Simulation summary

r2SCAN+rVV10 gives the etch step (*Si)2(*SiH)SiH + HF(g) → (*Si)(*SiH)SiHF + *SiH (HF breaking the Si-Si back bond) on Si(100)-(2×1), with one H on each dimer atom (1.18 nm² cell) (remark: this method missed its lab check on barriers) an E(TS) − E(adsorbed state) of 1.64 eV, a relative energy of the transition state, with the separated reactants as zero of 1.41 eV, an energy barrier for the back reaction of 1.92 eV and an overall activation barrier (maximum energy increase from any state to a subsequent one) of 1.64 eV.
optB88-vdW//r2SCAN+rVV10 gives the reaction Hf(NMe2)4 → Hf(NMe2)3* + NMe2* (Hf(NMe2)4 = tetrakis(dimethylamido)hafnium) at a full inhibitor layer of CF3COOH (bound by CF3COOH → C2O2F3* + ½ H2; 6.3 per nm²) on clean (0001) surface of ruthenium (1.57 nm² cell) (remark: not checked against measurements; from a constrained structure, not a true saddle; its electronic state is in doubt; the adsorbed precursor is ionized, so this holds only at about one per cell; the inhibitors move aside, over an unknown barrier) a surface reaction barrier starting from the adsorbed state of 6.41 eV.
r2SCAN+rVV10 gives the reaction MoO2Br2 → MoO2Br2* (in which the surface's Si-N bond parts) on amorphous Si3N4 with surface densities of 4.3 NH2 and 4.3 NH per nm² (1.16 nm² cell) (remark: this method missed its lab check on barriers; its edge-sharing tetrahedra may be unusually reactive; one patch of a glass that a learned potential made; the slab has a lower form) a surface reaction barrier starting from the adsorbed state of 1.25 eV and a transition-state level, with the zero of energy at the separated reactants of -0.27 eV.
RPBE//r2SCAN+rVV10 predicts that the reaction O-AlMe2* + H2O + H2O → O-AlMe(OH)* + CH4 + H2O (co-reactant's ligand exchange; following O-H* + AlMe3 → O-AlMe2* + CH4; the grafted Al is bonded to one O and one OH of the surface) on α-cristobalite SiO2(101) surface with a single-silanol density of 4.9 nm⁻² (1.63 nm² cell) (remark: r2SCAN+rVV10 missed its lab check on barriers; other bonds change too) has a barrier height referenced to the adsorbed state of 0.35 eV.
r2SCAN+rVV10 gives the reaction C4H10O3P* + H* → C4H10 + HO3P* at a full inhibitor layer of butylphosphonic acid (bound by BuPO3H2 + OH* → PC4H10O3* + H2O; 5.4 per nm²) on a-Al2O3 slab with 7.2 surface OH per nm² (1.11 nm² cell) (remark: this method missed its lab check on layers' densities and losses; a higher saddle may lie on the way; one patch of a glass that a learned potential made; other bonds change too; the slab has a lower form) an activation energy (E_act) of 3.31 eV.
RPBE//r2SCAN+rVV10 predicts that the reaction SiH4(g) → SiH3* + H* (dissociative adsorption) at the two atoms of one dimer (bare Si and bare Si) on clean Si(001)-(2×1) with a subsurface Ge atom under the reaction site (2.36 nm² cell) (remark: r2SCAN+rVV10 missed its lab check on barriers) has a barrier height referenced to the adsorbed state of 0.29 eV, a ΔE‡ measured from the infinitely separated reactants of 0.29 eV and an activation energy for the back reaction of 1.98 eV.
ωB97M-V//r2SCAN+rVV10 predicts that the reaction NH2* + BuPO3H2 → O2P(OH)Bu* + NH3 (BuPO3H2 = butylphosphonic acid) on (3 NH2 + 1 NH3) per 4 top Al atoms on AlN(0001) (1.00 nm² cell) (remark: r2SCAN+rVV10 missed its lab check on barriers; a higher saddle may lie on the way; the polar slab has an unscreened field) has a surface reaction barrier starting from the adsorbed state of 2.83 eV and a transition-state level, with the zero of energy at the separated reactants of 1.82 eV.
HSE06-D3(BJ)//r2SCAN+rVV10 predicts that the etch step *In + *OH + HF(g) + NH3(g) → *In-F + H2O(g) + NH3(g) (HF turning OH into H2O, with NH3 as the proton's relay, with its F going to In) on amorphous InGaZnO4 surface bearing 6.9 OH per square nanometre (1.16 nm² cell) (remark: not checked against measurements; a barrierless path may exist; a higher saddle may lie on the way; one patch of a glass that a learned potential made; the saddle covers only a later part of the step; the surface is metastable, as it has a lower form) has an activation barrier from the start of the path of 0.04 eV and a relative energy of the transition state, with the separated reactants as zero of -1.56 eV.
RPBE//r2SCAN+rVV10 gives the reaction W(CO)6 → W(CO)5* + CO* (dissociative adsorption) on clean copper (111) surface (0.88 nm² cell) (remark: r2SCAN+rVV10 missed its lab check on barriers; a barrierless path may exist) a barrier height referenced to the adsorbed state of 0.07 eV, a ΔE‡ measured from the infinitely separated reactants of 2.01 eV, an activation energy for the back reaction of 1.27 eV and an effective energy barrier (largest climb from any state to any later state on the path) of 2.01 eV.